{"formula": "ordered Si₀.₁₂₅Ge₀.₈₇₅", "sg": "P3m1, #156", "case": "-1.5% uniaxial strain along [0001]", "xc": "PBEsol", "volume [Å³/atom]": 22.3}